Simulation summary

| crystal | space group | system | functional | electron affinity [eV] |
|---|---|---|---|---|
| Mg2HgZnO4 | Amm2 | (010)-oriented surface, 15.9 Å thick layer | revPBE+D3(BJ) | 4.88 |
| Cd2ZnS2Se | Imm2 | (100)-oriented surface, 4.1 Å thick layer | WC | 3.48 |
| HZO | Pmmn | (010)-oriented surface, 3.6 Å thick layer | DFT-LDA | 3.13 |
| SnGeS4 | I4_1/a | freestanding sheet, layer count 1 | HSE06@PBE | 4.08 |